Crystal	Space group	Case	Method	Substitution energy [eV]
Y5Ge3	P63/mcm, hexagonal	platinum-on-germanium substitution, 1-in-12 replacement	DFT-r2SCAN	0.1